Compound & Space group & System & Theory & Remark & Result \\
\hline
Ni4AgCuSn2 & P4/mmm & Sb substituting for Sn (14-fold site), 25% Sb & PBE & - & ⟨d⟩ from the doped site to its 14 NNs 2.829 Å; relative change in mean atomic volume 0.182 % \\
trigonal CoFeSi & P-3m1 & Ga substituting for Fe (site 2 of 2), -1.2% biaxial strain in the (0001) plane (indexed on the ordered cell), 16.7% Ga doping & PBE & - & ⟨d⟩ from the doped site to its 14 NNs 2.579 Å; relative change in mean atomic volume 0.294 % \\
tetragonal CrNbP$_{2}$W$_{2}$ & P4mm & Mn substituting for Nb, 1 of 4 replaced & PBE & doubtful: the cell, or its vacuum, may be too small for this result & ⟨d⟩ from the doped site to its 14 NNs 2.791 Å \\